First-principles data

compound  symmetry  case  functional  remark  result
trigonal TaAl₂C₃  P3̄m1  -1% biaxial strain in the (10-10) plane  MACE-MPA-0 (machine-learned potential)  without LO-TO splitting  highest Γ-point phonon frequency 602 1/cm
Rh3In4  R-3m  -  LDA  doubtful: it includes the strain energy of another functional's geometry  E_f -0.41 eV atom⁻¹
orthorhombic In₂K  Imma  -  PBEsol  -  E_f -0.16 eV atom⁻¹
monoclinic CdCa₄SrSe₆  C2/m  -3.6% biaxial strain in the (010) plane  r²SCAN0  -  theoretical Eg (direct) 3.958 eV
tetragonal Sn₃Si₇  I4̄m2  -1.5% biaxial strain in the (001) plane  MS1  -  N(E) within ~0.2 eV of EF 0.102 states/eV per atom; E(ε) − E(0) 5.406 meV atom⁻¹; average in-plane stress (tensile positive) -2.266 GPa
tetragonal Ga₂InAsSb₂  I4̄m2  -  r2SCAN  doubtful: the gap is so narrow that the bands may be crossed or inverted  theoretical energy gap 0.06 eV
tetragonal Al₂GaAs₂Sb  I4̄m2  +2.25% uniaxial strain along [100]  DD-r²SCANH  -  theoretical energy gap 1.49 eV
tetragonal Zn₄MgSSe₄  I4̄m2  +1% uniaxial strain along [001]  r2SCAN  without LO-TO splitting  highest Γ-point phonon frequency 348 1/cm
hexagonal Al₄SiC₄  P6₃mc  +1.5% biaxial strain in the (0001) plane, other dimensions held  PET-OMAD-S (machine-learned potential)  -  E(ε) − E(0) 7.132 meV atom⁻¹; average in-plane stress (tensile positive) 6.575 GPa
monoclinic Zn₂CdMgTe₂Se₂  C2  -  r²SCAN+D3(BJ)  -  hole effective mass (harmonic mean over directions) 0.337 mₑ
merenskyite (palladium ditelluride)  -  +2% uniaxial strain along [11-20], other dimensions held  HSE06  -  N(E) within ~0.2 eV of EF 0.381 states/eV per atom; mean Fermi speed 6.909 10⁵ m/s; E(ε) − E(0) 4.022 meV atom⁻¹; σ (uniaxial, tension positive) 2.565 GPa
tetragonal GaNi₂In  P4/mmm  -  PBEsol  without LO-TO splitting  highest Γ-point phonon frequency 211 1/cm
monoclinic AlGaCaSe₂S₂  P2₁  -  r2SCAN  -  theoretical energy gap 1.68 eV
trigonal AlIn₂P₂As  P3m1  -  PBEsol  -  E_f -0.29 eV atom⁻¹
Rb3K3Hg3Te2Se  Imm2  -  PBEsol+D3(BJ)  -  mixing enthalpy with respect to F4̄3m RbKHgTe and F4̄3m RbKHgSe -4.016 meV atom⁻¹
L12 Pt₃Fe  Pm3̄m  -  MEAM (force field)  not the ground state; without LO-TO splitting  highest Γ-point phonon frequency 214 1/cm